formula, system, theory, remark, result
"SiO2 (amorphous, surface OH: 4.1 nm⁻²)", "band of the bend of OH bonded to Si (the highest in wavenumber of 3 such; one mode per cell) at the reacting site before the step O-H* + SiMe2(NMe2)2 → O-SiMe(NMe2)2* + CH4, 1.5 nm² cell", GGA-PBEsol, "such values missed their lab check in r2SCAN+rVV10; one small patch, and a learned potential made the glass", harm. freq. 1176 cm^-1
ferroelectric orthorhombic HfO2, "C substitutional on O (CO), charge +2, at a 4-fold site of O, C1 symmetry, local vibrational mode: the 2nd highest of 2, an asymmetric O-C-Hf stretch", HSE06 at r2SCAN's lattice, "its lab check passed, but had no case like this; may lie within the host's longitudinal optical band", harm. freq. 867 cm^-1
(2×1) reconstruction of clean Si(001), "band of the Ge-H stretch of GeH2 bonded to Ge (mixed with the antisymmetric Ge-H stretch of GeH2 bonded to two Ge; the higher in wavenumber of 2 such; one mode per cell) at the reacting site after the step Ge2H6(g) → Ge2H5* + H* (at the two atoms of one dimer (bare Si and bare Ge)), 2.4 nm² cell", rev-vdW-DF2, the product may have lower forms, harm. freq. 2045 cm^-1
"AlN(10-10), with one OH on each top Al and one H on each top N", "gain peak (mostly the O-H stretch of hydrogen-bonded OH bonded to Al) in the infrared difference spectrum (after less before, reacting groups only, field normal to the surface, 20 cm-1 line width) of the step O-H* + SiMe3(NMe2) → O-SiMe3* + HNMe2, 0.9 nm² cell", r2SCAN+rVV10, the product may have lower forms, harm. freq. 3690 cm^-1
β-Si3N4(0001) with 6.0 NH2/nm² and 6.0 NH/nm², "band of the rock of NH2 bonded to Si (one mode per cell) at the reacting site after the step N-HfCl3* + N2H4 → N-HfCl2(NHNH2)* + HCl (earlier: HfCl4 binds at N-H and loses Cl as HCl), 1.5 nm² cell", rev-vdW-DF2, "such values missed their lab check in r2SCAN+rVV10; the product may have lower forms; less sure, as it couples to atoms that were held", harm. freq. 831 cm^-1
clean (0001) surface of ruthenium, "gain peak (mostly the N-C stretch of CH3 bonded to N) in the infrared difference spectrum (after less before, reacting groups only, field normal to the surface, 20 cm-1 line width) of the step NMe2* → NMe* + CH3* (earlier: NMe2 is adsorbed alone), 1.0 nm² cell", r2SCAN+rVV10, such values missed their lab check in r2SCAN+rVV10; the product may have lower forms, harm. freq. 1071 cm^-1
clean (111) surface of rhodium, "band of the C-H stretch of CH3 bonded to two Rh (the lower in wavenumber of 2 such; one mode per cell) at the reacting site after the step OMe* → O* + CH3* (earlier: OMe is adsorbed alone), 1.0 nm² cell", GGA-PBEsol, such values missed their lab check in r2SCAN+rVV10; the product may have lower forms, harm. freq. 2305 cm^-1
"InGaZnO4 (amorphous, surface OH: 6.9 nm⁻²)", "band of the Si-O stretch of O bonded to Ga and Si (one mode per cell) at the reacting site after the step O-H* + Si2Cl6 → O-Si(SiCl3)Cl2* + HCl (SiCl3 = trichlorosilyl), 1.2 nm² cell", r2SCAN+rVV10, "such values missed their lab check in r2SCAN+rVV10; one small patch, and a learned potential made the glass; the product may have lower forms", harm. freq. 1053 cm^-1; harmonic wavenumber after deuteration (H → D) 1053 cm^-1
hydroxylated α-Al2O3(0001) (15.3 bridging OH/nm²), "band of the antisymmetric C-H stretch of CH3 bonded to N (the higher in wavenumber of 2 such; 2 modes per cell) at the reacting site before the step O-H* + O-SiMe2(NMe2)* → (O)2SiMe2* + HNMe2 (earlier: SiMe2(NMe2)2 binds at O-H and loses NMe2 as HNMe2), 1.4 nm² cell", rev-vdW-DF2, such values missed their lab check in r2SCAN+rVV10, mean harmonic wavenumber weighted by IR intensity 3026 cm^-1